Calculated properties

GAM predicts that a Ga<sub>Al</sub> center (site 6 of 7) in MoAl<sub>4</sub> (space group Cm) (1 in 24) (remark: doubtful: this method may have relaxed the cell to another structure than the given one) has a density of states within about 0.4 eV of the Fermi energy of 0.377 states/eV per atom.

DFT-PBEsol predicts that a Zn<sub>Cu</sub> center in ZrRhCuSi<sub>2</sub> (space group I-4m2) (1 in 5) has a density of states within about 0.4 eV of the Fermi energy of 0.414 states/eV per atom.

HISS predicts that In<sub>4</sub>GaAlSb<sub>6</sub> (space group Pmm2) (remark: doubtful) has a density of states within about 0.4 eV of the Fermi energy of 0.398 states/eV per atom.

BEEF-vdW gives neutral rhenium on the sulfur site (site 2 of 4) in TaNb2ReS8 (space group Imm2) (supercell of 24 atoms) a density of states within about 0.4 eV of the Fermi energy of 0.364 states/eV per atom.

DFT (r2SCAN) gives Ti3AuN (space group Pm-3m) a density of states within about 0.4 eV of the Fermi energy of 0.645 states/eV per atom, a DOS spin polarization near E<sub>F</sub> of 39.46 % and a largest atomic spin magnetic moment of 0.272 μ_B.

DFT-PBEsol predicts that W4NiIr5Co6 (space group Pmm2) (middle pair) has a density of states within about 0.4 eV of the Fermi energy of 0.733 states/eV per atom, a DOS spin polarization near E<sub>F</sub> of -2.53 %, a net magnetic moment of the simulation cell (spin only) of 4.34 μ_B, a largest atomic spin magnetic moment of 0.901 μ_B and a pair interaction energy (negative = attractive) of -0.083 eV.

hybrid DFT (HSE06) gives Ta<sub>3</sub>Mo<sub>8</sub> (space group C2/m) a density of states within about 0.4 eV of the Fermi energy of 0.389 states/eV per atom.

DFT-PBEsol predicts that a Ba<sub>Sr</sub> center (site 2 of 2) in Sr<sub>3</sub>TaAl<sub>2</sub>O<sub>9</sub> (space group P-3m1) (1 in 9) has a density of states within about 0.4 eV of the Fermi energy of 0.364 states/eV per atom.

DFT (LDA) gives C substituting for B in hR24-WB3 (space group R-3m) (1 in 24) a density of states within about 0.4 eV of the Fermi energy of 0.133 states/eV per atom.

BEEF-vdW predicts that ordered Zr<sub>0.2</sub>Ti<sub>0.8</sub>Se<sub>2</sub> (space group P-3m1) has a density of states within about 0.4 eV of the Fermi energy of 0.378 states/eV per atom.

DFT (LDA) predicts that a N<sub>O</sub> center (next to 2 Cu and 2 Mg) in MgCu<sub>2</sub>O<sub>4</sub> (space group Imma) (6.25% N) has a density of states within about 0.4 eV of the Fermi energy of 0.767 states/eV per atom and a largest atomic spin magnetic moment of 0.001 μ_B.

DFT-PBEsol predicts that a neutral V<sub>Co</sub> center in Sc<sub>4</sub>IrCo<sub>2</sub> (space group R-3m) (28-atom cell) has a density of states within about 0.4 eV of the Fermi energy of 0.618 states/eV per atom.